Simulation summary

Compound	Space group	Functional	Formation energy referenced to the Pmm2 phases of GaAl3As4 and GaAl3Sb4 [meV atom⁻¹]
Al3 As2 Ga1 Sb2	Pmm2	MN15	35.63